Calculated properties

We ran HSEsol on Pt substituting for Rh (12-fold site) in LaRh6Sn4 (P-6m2) (1 in 18) and found that its density of states within about 0.4 eV of the Fermi energy is 0.325 states/eV per atom.

We ran DFT (LDA) on a vanadium dopant on a Ni site in L10 FeNi (P4/mmm) (doped with 25% vanadium) (remark: doubtful) and found that its density of states within about 0.4 eV of the Fermi energy is 1.219 states/eV per atom, its spin polarization around the Fermi energy is -5.72 %, its net μ_spin per cell is 7.743 Bohr magnetons and its maximum spin magnetic moment on a single atom is 1.779 Bohr magnetons.

We ran DFT (r2SCAN) on La5GeSe4 (I4/m) and found that its density of states within about 0.4 eV of the Fermi energy is 0.479 states/eV per atom.

We ran r²SCAN+SOC on Au₃La₂RhZn₄ (P4̄m2) and found that its density of states within about 0.4 eV of the Fermi energy is 0.563 states/eV per atom.

We ran hybrid DFT (HSE06) on neutral O at an interstitial site in Si₆Ti₉V (P312) (calculated in a cell of 32 atoms) and found that its density of states within about 0.4 eV of the Fermi energy is 0.398 states/eV per atom.

When Mo₂N₄TiV (P3m1) is calculated with mBEEF, the density of states within about 0.4 eV of the Fermi energy is 0.504 states/eV per atom.

We ran r²SCAN+D3(BJ) on a neutral S monovacancy (next to 1 Hf and 2 Nb) in HfNb₂S₈Sn (P2/m) (calculated in a cell of 24 atoms) and found that its density of states within about 0.4 eV of the Fermi energy is 0.337 states/eV per atom.

When a neutral Fe vacancy in Ca3FeN3 (P63/m) (28-atom cell) is calculated with DFT (r2SCAN) (remark: doubtful), the density of states within about 0.4 eV of the Fermi energy is 0.196 states/eV per atom, the spin polarization around the Fermi energy is 58.95 % and the net μ_spin per cell is 0.210 Bohr magnetons.

We ran MS-B86bl on CoGeTiZr (Pmc2₁) and found that its density of states within about 0.4 eV of the Fermi energy is 0.831 states/eV per atom.

When Al₄CoCu (P3m1) is calculated with hybrid DFT (HSE06), the density of states within about 0.4 eV of the Fermi energy is 0.328 states/eV per atom, the spin polarization around the Fermi energy is -13.36 % and the maximum spin magnetic moment on a single atom is 1.831 Bohr magnetons.

We ran r²SCAN+SOC on a Ga dopant on a Si site (site 9 of 10) in GeSi₁₀Sn₃ (Cm) (1 out of 50) and found that its density of states within about 0.4 eV of the Fermi energy is 0.057 states/eV per atom.

We ran DFT-PBEsol on Fe₅Ni₅Pt₂ (C2/m) and found that its density of states within about 0.4 eV of the Fermi energy is 0.968 states/eV per atom, its spin polarization around the Fermi energy is -40.56 % and its maximum spin magnetic moment on a single atom is 2.717 Bohr magnetons.